1. near-interface arsenic vacancy in the HfO2/In-terminated InAs(001) stack, 1.9 Å deep in InAs, measured from interface 1 (upper cation-terminated (001) face of InAs against HfO2), 4 In neighbours: HISS (remark: one site in one model; includes a wider rearrangement of the stack; not converged with the cell's size; the same calculation in HSE06 missed its lab check) effective correlation energy U_eff at charge state 0 -0.23 eV, effective correlation energy U_eff at charge state -1 0.65 eV, effective correlation energy U_eff at charge state -2 -0.24 eV, effective correlation energy U_eff at charge state -3 1.16 eV
2. Pt in No. 225, He interstitial defect (He_i), another low-energy configuration, He with 6 neighboring Pt, 1.97 Å from the closest Pt site of the perfect crystal: r2SCAN+rVV10 on rescaled r2SCAN geometries (remark: not checked against measurements; run without spin, though r2SCAN would give the crystal moments) ΔE without ZPE vs. the lowest-energy r2SCAN site (He next to 2 Pt) 0.00 eV
3. 3C-SiC in F-43m, Ir on Si's site, 3C polytype, charge 0, spin 1/2, about Cs symmetry, nucleus: Ir with 4 C at 1.99 to 2.00 Å, part of the defect and with the most spin: r2SCAN on HSE06 geometries (remark: probably depends on the cell's size) spin-up minus spin-down electron count in the atom's Voronoi cell 0.183 electrons
4. amorphous In-Ga oxide (In:Ga = 1:5), O atom (bonded to 3 Ga at 1.90 to 1.95 Å), defect-free, quenched sample 3: r2SCAN meta-GGA (remark: such values missed their lab check; a learned potential made the glass) electric quadrupole coupling constant C_Q of the O-17 nucleus 6.60 MHz, quadrupolar asymmetry 0.10
5. the gas-phase ligand exchange Cu(P(CH3)3)Cp + Al(CH3)3 → Cu(P(CH3)3)(CH3) + Al(CH3)2Cp: r2SCAN-D4//ωB97X-D3(BJ) (remark: not checked against measurements) ΔH_r(T = 298 K) 65.4 kJ/mol
6. reaction NiCp(NO)(g) + AlH(CH3)2(g) → NiAl(s) + CpH(g) + HCN(g) + CO(g) + 5/2 H2(g): CCSD(T) with measured sublimation enthalpies and rev-vdW-DF2's formation energy of the solid ΔH_rxn(298 K) -1.27 eV
7. H2 adsorbed on Si-terminated Mo3Si(110) precovered with 14.8 O per nm², 1.35 nm² cell: RPBE//rev-vdW-DF2 (remark: the same calculation in rev-vdW-DF2 missed its lab check on clean surfaces; the surface itself rearranges; the layer rearranges into a lower form than its reference; it binds differently on the clean surface) adsorption energy difference from the bare surface (positive if weaker) 0.17 eV
8. Pca2₁ ZrO2 with 6.25% Al on cation sites and 3.12% Cl on anion sites, zero stress, single Zr30Al2O62Cl2 SQS, homogeneous polarization switching via Pbcm, O ions crossing the cation planes: DFT-LDA (remark: not checked against measurements) energy barrier for polarization reversal 114.4 meV per formula unit, ΔE between final and initial polarization states, E_final − E_initial, with dopants kept on their original sites 0.3 meV per formula unit, P_sp (half the switching charge along c) 71.7 μC/cm2
9. anatase TiO2 in I41/amd, In on Ti's site: DD-RSH-CAM (remark: a further charge may be stable; this method missed its lab check) highest stable defect charge state 3 e, lowest stable defect charge state -1 e
10. HCOOH adsorbed on chlorinated m-HfO2(-111) (2.3 nm⁻² terminal Cl, 6.9 nm⁻² bridging Cl), adsorbed as the whole molecule, 0.76 per square nanometre: r2SCAN+rVV10 surface deformation energy 0.73 eV, distortion energy of the adsorbate, E_dist,ads 0.13 eV, interaction energy of the deformed adsorbate and surface -1.37 eV, nonlocal dispersion component of E_ads -0.24 eV, adsorption-induced change in zero-point energy 0.06 eV, highest-frequency harmonic mode of the adsorbate 3121 cm^-1
11. single Co atom adsorbed on a pseudomorphic Rh bilayer on Cu(111): r2SCAN+rVV10 (remark: not checked against measurements; probably depends on the cell's size; the slab's magnetism may be an artefact; the added element's arrangement is assumed) minimum activation energy for surface diffusion by hopping 0.181 eV, E_d (hopping, second easiest direction) 0.557 eV, E_a (exchange mechanism, adatom with surface atom) 0.695 eV
12. aqueous [Zr(C2H3O2)(OH)2(H2O)5]⁺, dodecahedral, singlet, ligand bound by 1 carboxyl O; ligand, in any protonation state: acetate: B3LYP-D4/C-PCM with no outer waters d(O–H) of the most positively charged hydrogen 0.972 angstrom, zero-point vibrational energy 526.9 kJ/mol, ligancy of Zr 8